compound, space group, case, functional, result
ZrMoN2, Pmmn, -, MN15-L, density of states within about 0.2 eV of the Fermi level 0.508 states/eV per atom
MgPd3Ag2, P-3m1, -, MS0, density of states within about 0.2 eV of the Fermi level 0.204 states/eV per atom
Ta4SiCN2, Pmm2, -, hybrid DFT (HSE06), density of states within about 0.2 eV of the Fermi level 0.235 states/eV per atom
Ti3Ir2NiAl3, P-62m, "+4.5% biaxial strain in the (0001) plane, other dimensions held", DFT (PBEsol), "density of states within about 0.2 eV of the Fermi level 0.502 states/eV per atom; energy relative to the unstrained cell 72.24 meV/atom; mean in-plane stress, positive in tension 15.86 GPa"
Mg2Y3Sc, P4/mmm, -3% uniaxial strain along [100], DFT (r2SCAN), "density of states within about 0.2 eV of the Fermi level 1.269 states/eV per atom; energy relative to the unstrained cell 2.597 meV/atom; uniaxial stress, positive in tension -1.122 GPa"
Mg2Sc2Ni, I4/mmm, -1% biaxial strain in the (001) plane, hybrid DFT (HSE06), density of states within about 0.2 eV of the Fermi level 0.431 states/eV per atom
HfTaNbC3, I4mm, -, DFT (PBEsol), density of states within about 0.2 eV of the Fermi level 0.308 states/eV per atom; shear modulus (Hill average) 217.9 GPa; Young's modulus (Hill average) 527.5 GPa; elastic constant C11 573.6 GPa; elastic constant C12 215.0 GPa; elastic constant C13 119.7 GPa
MgSc3Ru2, P4/mmm, -, vdW-DF2, density of states within about 0.2 eV of the Fermi level 0.686 states/eV per atom
LuAuSi, P63mc, on the lattice of LaAuSi, DFT (PBEsol), "density of states within about 0.2 eV of the Fermi level 0.442 states/eV per atom; Drude plasma energy (mean over directions) 3.725 eV; Drude plasma energy (in the basal plane) 3.961 eV; Drude plasma energy (along c) 3.202 eV; resistivity times mean free path, ρλ (mean over directions) 19.20 10⁻¹⁶ Ω m²; resistivity times mean free path, ρλ (in the basal plane) 18.63 10⁻¹⁶ Ω m²"
VN2S6, R3, -, r2SCAN+D3(BJ), density of states within about 0.2 eV of the Fermi level 0.388 states/eV per atom
Zr2PtPd, Amm2, -, vdW-DF2, density of states within about 0.2 eV of the Fermi level 0.614 states/eV per atom; mean Fermi velocity 3.376 10⁵ m/s
Hf3NbCN3, Pm-3m, -, AM05, density of states within about 0.2 eV of the Fermi level 0.319 states/eV per atom